Formula; Symmetry; Theory; Average QTAIM charge of K [e]; Average QTAIM charge of Ag [e]; Average QTAIM charge of N [e]; Average QTAIM charge of O [e]
silver potassium nitrate; P21/c, No. 14; r²SCAN; 0.91; 0.78; 0.89; -0.58